First-principles data

| crystal | system | functional | remark | quadrupole coupling C_Q of ⁷¹Ga [MHz] | field-gradient asymmetry η |
|---|---|---|---|---|---|
| am-InGaZnO4 | Ga atom (bonded to 5 O at 1.88 to 1.97 Å), pristine structure from quench run 7 | r²SCAN | such values missed their lab check; a learned potential made the glass | 15.4 | 0.13 |